Calculated properties

DFT (r2SCAN) predicts that W₃Mn₃B₄(122) surface in Amm2 has a surface energy of 3.0 J/m2.
r²SCAN+rVV10 gives a (21-30) slab of zinc(II) oxide (ZnO) a surface energy of 1.4 J/m2.
DFT (r2SCAN) gives ε-Ag₃Sn(010) surface a surface energy of 0.8 J/m2.
r²SCAN+U gives Mg₄Mn₅Te₃O₁₈(20-1) surface in C2/c a surface energy of 1.1 J/m2.
DFT (r2SCAN) gives the (210) surface of CaNi2F6 in Pbcn a surface energy of 0.7 J/m2.
r²SCAN+rVV10 gives YNi₂Ga(110) surface in Pnma (spin polarization neglected) a surface energy of 1.8 J/m2.
DFT (r2SCAN) gives the (001) surface of NdMg5Ni in Cmcm (no spin) a surface energy of 0.9 J/m2.
r²SCAN+rVV10 gives the (100) surface of AgInSiSe4 in I-4 a surface energy of 0.7 J/m2.
DFT (r2SCAN) gives SrPd₅(10-10) surface in P6/mmm a surface energy of 1.4 J/m2.
r²SCAN+rVV10 predicts that Ag₂GaTe₃(010) surface in Cc (remark: perhaps lowered by a distortion) has a surface energy of 0.4 J/m2.
DFT (r2SCAN) predicts that KSn₃As₃(102) surface in Pnma has a surface energy of 0.4 J/m2.
r²SCAN+rVV10 predicts that CdBiSb(010) surface in P1 has a surface energy of 0.4 J/m2.